Computed values

The (100) surface of Co6Pd (space group I4/mmm) (5.1 Å film) was studied in r²SCAN (remark: doubtful: the cells may differ in a second way, such as a distortion that only some of them made, so their differences needn't come from the stated change), where its specific surface energy equals 2.36 J/m2.

Within TM, the (010) surface of Y2PdGe (space group Amm2) (7.7 Å film) (remark: doubtful: it includes the strain energy of another functional's geometry) is found to have a specific surface energy of 1.58 J/m2.